crystal & symmetry & system & functional & ionization potential [eV] \\
\hline
(111) FeSi-type OsSi surface & - & terminated by a half-occupied layer of Os, with 3 Si beneath, from the bulk band edges & HSE06 hybrid DFT & 4.9 \\
(101) MgCdTe2 surface & Pm & terminated by MgTe (out of MgCdTe2), with MgCdTe2 beneath, from the bulk band edges & r2SCAN+rVV10 & 5.0 \\
(1-11) C12H10Cl3N2Sb surface & P-1 & terminated by H (out of CH2), with HCl, H, H, a half-occupied layer of C4H2, C2Cl, CH (out of CH2) and C beneath, from the bulk band edges & r2SCAN+rVV10 & 5.6 \\
Gd2Ti2O7 & Cmc21 & (010) surface, ending in O over Gd, from the bulk band edges & r2SCAN meta-GGA & 6.8 \\
(010) ferroelectric Sn2P2S6 surface & - & terminated by a half-occupied layer of S, with a half-occupied layer of S and SnP beneath, from the bulk band edges & HSE06 hybrid DFT & 6.4 \\
(0001) WMoS4 surface & P-6m2 & S-terminated, with Mo beneath, from the bulk band edges & r2SCAN+rVV10 & 5.4 \\
(010) MnGe2F6 surface & P2_1/c & Ge-terminated, with F, F and F beneath, from the bulk band edges & HSE06 hybrid DFT & 6.9 \\
(010) Ba3Al4O9 surface & P-1 & Ba-terminated, with O beneath, from the bulk band edges & HSE06 hybrid DFT & 5.1 \\